First-principles data

GGA-PBEsol gives AuNiPdSn (space group P3m1) a formation energy of 0.13 eV/atom.

GFN1-xTB (tight binding) gives InGa2P3 (space group Cm) (+0.75% uniaxial strain along [100]) a volume of 23.5 Å³/atom.

PW91 predicts that Sn2Ge3SiN8 (space group Cm) (-2.4% uniaxial strain along [001]) (remark: doubtful) has a hole mass (harmonic mean over directions) of 0.867 m_e.

WC gives Ni<sub>3</sub>PtCo<sub>3</sub>Mn (space group P-4m2, no. 115) a computed band gap of 0.00 eV.

SevenNet-0+D3(BJ) (machine-learned potential) gives ZnP<sub>2</sub>O<sub>6</sub> (space group C2/c, no. 15) ([001], [010] shear strain component = +2.25%) an energy relative to the unstrained cell of 0.855 meV/atom and a shear stress of 1.054 GPa.

GGA-PBEsol gives TaHfC<sub>2</sub> (space group P4/mmm, no. 123) (remark: without LO-TO splitting) a highest zone-center phonon frequency of 638 cm-1.

GGA-PBEsol gives Ba2Mn2Sb2O (space group P63/mmc) (+2% biaxial strain in the (0001) plane) a density of states within about 0.4 eV of the Fermi level of 0.461 states/eV per atom, a spin polarisation near the Fermi level of -44.14 %, a largest spin moment on one atom of 4.077 μB, an energy relative to the unstrained cell of 6.334 meV/atom and a mean in-plane stress, positive in tension of 1.947 GPa.

GGA-PBEsol gives Co<sub>9</sub>NbTaTi (space group P4mm, no. 99) (under biaxial strain of +2.4% in the (001) plane, other dimensions fixed) a density of states within about 0.4 eV of the Fermi level of 1.244 states/eV per atom and a mean in-plane stress, positive in tension of 12.30 GPa.

PET-OMAD-S (machine-learned potential) predicts that TiZrHfN<sub>3</sub> (space group P3m1, no. 156) (under biaxial strain of +3% in the (0001) plane, other dimensions fixed) has an energy relative to the unstrained cell of 31.69 meV/atom and a mean in-plane stress, positive in tension of 14.74 GPa.

r²SCAN predicts that Li2Fe4OF8 (space group Cc) has a largest spin moment on one atom of 3.680 μB.

HSEsol predicts that ScYSi<sub>2</sub>O<sub>7</sub> (space group C2, no. 5) (+0.8% isotropic strain within the (100) plane) has a computed smallest direct gap of 6.694 eV.

GGA-PBE gives Sn<sub>3</sub>HfSe<sub>8</sub> (space group Cmmm, no. 65) (external pressure of 1 GPa) a computed band gap of 0.00 eV.

GGA-PBE predicts that CoNi2Cu (space group P4mm) (-1% biaxial strain in the (001) plane) has a lattice constant a of 2.468 Å, a lattice constant c of 7.255 Å, a density of 9.012 g/cm³, a mean distance to the nearest neighbour of 2.467 Å, a shortest distance from Co to its first shell of neighbours of 2.467 Å and a longest distance from Co to its first shell of neighbours of 2.570 Å.

SevenNet-0 (machine-learned potential) predicts that GaInNAs (space group P3m1, no. 156) (remark: without LO-TO splitting) has a highest zone-center phonon frequency of 399 cm-1.

GGA-PBE gives theta-Al<sub>2</sub>O<sub>3</sub> (-4.5% isotropic strain within the (001) plane) a computed band gap of 5.08 eV. In the lab, unstrained Al2O3 (θ, C2/m) shows a band gap of 7.4 eV.

GW (G₀W₀@PBE) predicts that ZrHfO<sub>4</sub> (space group P-4m2, no. 115) has a computed band gap of 5.83 eV.